We ran r²SCAN on a (101̄0)-oriented Ti₅Si₃B surface (P6₃/mcm) (remark: on (10−10), next to Ti) and found that its barrier to splitting gaseous CH4 in r2SCAN is 0.38 eV, its barrier to splitting adsorbed CH4 in r2SCAN is 0.44 eV, its transition-state energy for splitting CH4 in r2SCAN is 0.38 eV and its energy of CH4's fragments side by side in r2SCAN is -0.08 eV.